DFT-HSE06 gives C at an interstitial site paired with Zn on a lattice site in diamond cubic Si (space group Fd-3m, No. 227) (charge -1, spin 1/2, about C2v symmetry, nucleus: Si with 4 Si at 2.34 to 2.36 Å, 5.2 Å from the atom with the most spin, mean of 4 alike) (remark: a lower, rearranged state exists; the isotropic part lacks core polarization) a ²⁹Si HFC A$_{xx}$ (principal value of smallest magnitude) of -14.4 MHz, a ²⁹Si A-tensor principal component of second-largest magnitude of -14.7 MHz and a silicon-29 hyperfine interaction along the principal axis of strongest coupling of -18.7 MHz.